rhombohedral CdSnO₃ by PBEsol -> softest optical mode frequency at q = 0 (negative if unstable) 102.7 cm-1, mean phonon thermal conductivity κph at a temperature of 300 K 7.394 W/m·K, phonon thermal conductivity perpendicular to the c-axis at 300 K 8.245 W/m·K, c-axis lattice thermal conductivity at 300 K 5.692 W/m·K, directionally averaged lattice thermal conductivity at 300 K without isotope scattering 7.490 W/m·K
InAl₄P₅ [Imm2, no. 44] by HSE06 -> calculated band gap 2.1 eV
1T-HfSe2 [P-3m1], +1.6% uniaxial strain along [1-100] by r2SCAN+D3(BJ) (remark: without LO-TO splitting) -> highest phonon wavenumber at q = 0 (without LO–TO splitting) 218 cm-1
GeAs₂S₄ [R3̄m, no. 166] by rVV10 -> average volume per atom 21 Å³ per atom
CaZnAgGa [F-43m], on the lattice of CaMgAgGa by MS0 -> DOS near EF (about ±0.2 eV) 0.424 states/eV per atom, average Fermi velocity 8.285 10⁵ m/s
AuAlS₂ [P2/c, no. 13], +1.5% uniaxial strain along [001] by r2SCAN+rVV10 -> strain energy 1.610 meV/atom, axial stress under uniaxial loading (tensile positive) 1.835 GPa
AgAuTlBiCl₆ [R3, no. 146] by r2SCAN (remark: doubtful) -> hole effective mass (harmonic mean over directions) 3.882 m₀
CaCu2Al [P63/mmc] by PBEsol -> compression modulus 59 GPa